We ran GGA-PBEsol on Ca substituting for Sr (site 2 of 2) in Sr5Cu2O8 (I4/mmm) (1 in 15) and found that its substitutional energy is -0.22 eV.
When the Sc₂Ni₂Zn (010) surface (Immm) (5.1 Å thick) is calculated with HSE06 hybrid DFT, the E_vac − E_F is 3.55 eV.
When the Mg₃Ge₂ (100) surface (P4₃2₁2) (8.0 Å thick) is calculated with rMS-RPBEl (remark: doubtful: it includes the strain energy of another functional's geometry), the surface energy σ is 0.63 J m-2.
When Cs₄FeO₃ (P1̄) is calculated with GW (G0W0@r²SCAN), the computed largest energy gap near the Fermi level is 1.429 eV and the computed E_LUMO − E_HOMO is 1.429 eV.
We ran r2SCAN meta-GGA on Mn substituting for Mg in geikielite (MgTiO3) (R-3) (1 in 8) and found that its length of lattice vector a is 5.063 Å, its c-axis length is 13.91 Å, its average distance from the dopant site to its 6 nearest neighbors is 2.142 Å and its change in cell volume per atom is 0.618 %.
When Ti₁₀Al₃Sb₃ (P6̄2m) is calculated with DFT-LDA, the electronic DOS in a window of about ±0.4 eV centered on the Fermi energy is 0.932 states/eV per atom.
When FeCo₂Ni (P4mm) is calculated with BEEF-vdW, the electronic DOS in a window of about ±0.2 eV centered on the Fermi energy is 0.814 states/eV per atom, the Fermi-surface average of v_F is 3.471 10⁵ m/s, the degree of spin polarisation around E_F is -60.08 % and the largest atomic spin magnetic moment is 2.555 Bohr magnetons.
We ran HSE06+D3(BJ) on a neutral interstitial O atom in TiMo₂NbS₈ (Imm2) (24-atom cell, chemical potentials of the pure elements) (remark: doubtful: it includes the strain energy of another functional's geometry) and found that its defect formation enthalpy ΔH_f is -0.57 eV.
When BaMg₅Al₂ (Immm) is calculated with r²SCAN+SOC, the electronic DOS in a window of about ±0.4 eV centered on the Fermi energy is 0.396 states/eV per atom.
When the CaTl₃ (111) surface (Pm3̄m) (16.5 Å thick) is calculated with r²SCAN+SOC (remark: doubtful: it includes the strain energy of another functional's geometry), the surface energy σ is 0.43 J m-2.
We ran GGA-PBEsol on a sheet of TaGaOCl4 (C2) (3 layers) and found that its valence band maximum below the vacuum level is 7.01 eV.
We ran HSE06 hybrid DFT on the SrPtGa₃ (100) surface (I4mm) (10.9 Å thick) (remark: doubtful) and found that its electronic DOS in a window of about ±0.2 eV centered on the Fermi energy is 0.390 states/eV per atom.